Simulation summary

crystal  symmetry  functional  r2SCAN electron-phonon resistivity at 300 K in the lowest-resistivity direction [micro-ohm cm]  ratio of the largest to the smallest principal resistivity calculated with r2SCAN  phonon-limited resistivity at 77 K from the Ziman formula (r2SCAN) [micro-ohm cm]  phonon-limited (1/ρ)(dρ/dT) at T = 300 K from r2SCAN [% per K]  Drude scattering time τ at 300 K [fs]  intraband plasma energy at the r2SCAN level [eV]
ScMgIrPt  F-43m  r2SCAN meta-GGA  8.35  1  1.39  0.365  44.2  3.64